Simulation summary

At the PBE+D4 level, sulphotsumoite (Bi3Te2S) shows a ΔEf of -0.25 eV per atom. At the GGA-PBEsol level, rutile tungsten(IV) oxide (P42/mnm) shows a N(E) within ~0.2 eV of EF of 0.321 states/eV per atom.